Computed values

compound	case	method	remark	result
Er3Si5 on Si(111)	-	r2SCAN with HSE06 band edges	this method failed its lab check; 4f levels left out	electron barrier 0.16 eV; hole barrier 0.96 eV
tetragonal Ba2ZrO4(001) with a tetragonal V8N(100) overlayer	-	r2SCAN+rVV10	-	shortest distance across 1.87 Å; interface dipole 4.40 eV
cubic AlSb(110) on top of tetragonal AgAlTe2(110), lattice match 3	-	r2SCAN+rVV10	this method missed its lab check	valence offset (film less substrate) 0.40 eV; conduction offset (film less substrate) 0.08 eV
amorphous Al2O3–crystalline Os3Nb interface	-	r²SCAN	a learned potential made the glass; this method failed its lab check	effective work function 4.831 eV
amorphous ErScO3–GaN interface	-	dielectric-dependent PBE0	a learned potential made the glass; 4f levels left out	calculated insulator gap 5.668 eV
Si(111) contacted by ReSi, with Mg segregation	-	r²SCAN	-	interface energy 0.80 J/m²
monoclinic InNbO4(110) on top of SiC(110) [F-43m]	-	r2SCAN+rVV10 with HSE06 band edges	-	valence offset (film less substrate) -2.28 eV; conduction offset (film less substrate) 0.36 eV
tetragonal AlInAs2(100) [zincblende (110)] with an orthorhombic AuSn4(001) overlayer	-	r2SCAN+rVV10	-	shortest distance across 2.61 Å; interface dipole -0.45 eV
GaN(0001) contacted by Ti4P3	-	r2SCAN with HSE06 band edges	this method failed its lab check	electron barrier 0.35 eV; hole barrier 2.80 eV
Fm-3m Co2MnSi(111) on I4/mmm WSi2(110)	-	r2SCAN+rVV10	-	work of separation 4.70 J/m²; shortest distance across 2.20 Å; contact potential -0.43 eV
interface between Cr(110) and GaPO4(01−12)	-	r2SCAN+rVV10 with HSE06 band edges	-	electron barrier 2.65 eV
monoclinic MgWO4(010) on top of trigonal CaSb2O6(11-20)	-	r2SCAN+rVV10 with HSE06 band edges	-	valence offset (film less substrate) 0.47 eV; conduction offset (film less substrate) 0.48 eV
Na_i at the Si0.75Ge0.25/Si(110) heterointerface	2D concentration of 1.19×10¹⁴ atoms per cm²	HSE	the alloy is an ordered stand-in	segregation energy (from the interior of Si) -0.15 eV; segregation energy (from the interior of Si0.75Ge0.25) 0.01 eV; partition energy (inside Si0.75Ge0.25 less inside Si) -0.16 eV
Lu3Si5 on Si(110), with segregated Sb	-	r2SCAN with HSE06 band edges	this method failed its lab check	electron barrier 0.18 eV; hole barrier 0.94 eV
vertical MoSSe/PdS2 heterostructure of monolayers	-	r2SCAN+rVV10 with HSE06 band edges	this method failed a lab check: barrier for holes	hole barrier from the lower sheet into the upper -0.613 eV
TiAl(101) on BaO-ended BaTiO3(001) (cubic perovskite structure)	-	r2SCAN+rVV10	the interface didn't stay intact; this method failed a lab check: a work of adhesion's change between two substrates	work of separation 1.08 J/m²; work of adhesion (at most twice the metal's surface energy) 1.08 J/m²; contact angle 118 degrees
Sb(0001) contact to monolayer GeS	-	r2SCAN+rVV10	-	unrelaxed work of separation 0.317 J/m²; spacing 3.155 Å; work function of the contact 4.297 eV; change of vacuum level on adding the sheet 0.065 eV
vertical PbI2/HfNBr heterostructure of monolayers	-	r2SCAN+rVV10	-	binding energy 10.36 meV/Å²; spacing 3.631 Å; interface dipole 0.02 eV
orthorhombic MoO3(100) with a cubic RhSi(110) overlayer	-	r2SCAN+rVV10	-	shortest distance across 1.59 Å; interface dipole -1.46 eV
Pnma TcP3(100) on P2/c ScTaO4(010)	-	r2SCAN+rVV10 with HSE06 band edges	-	valence offset (film less substrate) 2.76 eV; conduction offset (film less substrate) -2.08 eV
tetragonal CuAlSe2(110) with an InSe(0001) [P63/mmc] overlayer	-	r2SCAN+rVV10	-	work of separation 0.19 J/m²; shortest distance across 3.46 Å; interface dipole 0.06 eV
amorphous HfSiO4–crystalline Hf3ZrN4 interface, with 2 interfacial O atoms per nm²	-	r²SCAN	a learned potential made the glass	work function of the parted electrode 4.376 eV; unrelaxed work of separation 2.727 J/m²
hexagonal WC(10-10) with an orthorhombic SrZrO3(010) overlayer	-	r2SCAN+rVV10	an idealized interface; this method failed its lab check	inverse interface capacitance with frozen ions -0.7 m²/F; added equivalent oxide thickness with frozen ions -0.2 Å
interface between Ag(001) and Y2O3(110)	-	r2SCAN+rVV10 with HSE06 band edges	-	electron barrier 2.69 eV
cubic Pt(110) with a cubic La2O3(110) overlayer	-	r2SCAN+rVV10	an idealized interface; this method failed its lab check	inverse interface capacitance with relaxed ions 0.8 m²/F; added equivalent oxide thickness with relaxed ions 0.3 Å
H-terminated diamond(111) contacted by Nb3Ge	-	r2SCAN with HSE06 band edges	this method failed its lab check	electron barrier 4.75 eV; hole barrier 0.54 eV
F-43m GaSb(110) on F-43m GaN(110)	-	r2SCAN+rVV10 with HSE06 band edges	-	valence offset (film less substrate) 2.15 eV; conduction offset (film less substrate) -0.24 eV
trigonal CaZn2As2(0001) on top of rhombohedral CdCN2(01-12)	-	r2SCAN+rVV10 with HSE06 band edges	-	valence offset (film less substrate) 1.95 eV; conduction offset (film less substrate) -0.44 eV
hexagonal WSe2(0001) with a trigonal MgBe2N2(0001) overlayer	-	r2SCAN+rVV10	-	work of separation 0.40 J/m²; shortest distance across 3.12 Å; interface dipole 0.00 eV
rhombohedral BaTiO3(11-20) with a tetragonal Bi2MgO6(110) overlayer	-	r2SCAN+rVV10	-	work of separation 1.48 J/m²; shortest distance across 2.10 Å; interface dipole 1.51 eV
amorphous SiO2–In3Mn interface	-	r2SCAN with HSE06 band edges	a learned potential made the glass; doubtful	hole barrier 5.209 eV
cubic MgSe(100) on top of tetragonal AgAlTe2(101)	-	r2SCAN+rVV10 with HSE06 band edges	-	valence offset (film less substrate) -0.47 eV; conduction offset (film less substrate) 0.10 eV